DFT results

Formula & Space group & System & Method & Remark & Result \\
\hline
CaPbSn2O6 & Amm2 & neutral O vacancy (site 2 of 4), 30-atom cell & HSE & - & theoretical largest energy gap near the Fermi level 2.474 eV; theoretical electronic gap between occupied and empty levels 2.474 eV \\
tetragonal IrNi$_{4}$ & I4/m, No. 87 & (100) surface plane, 8.4 Å film & HSE & doubtful: it includes the strain energy of another functional's geometry & surface formation energy 1.88 J/m^2 \\